First-principles data

DFT (r2SCAN) run on Sr2Pt3Ge (R-3m) (remark: without LO-TO splitting) finished: maximum zone-center phonon frequency (no LO-TO splitting) = 181 cm⁻¹
DFT (r2SCAN) run on TiGeO4 (I41/a) finished: volume = 9.5 Å³ per atom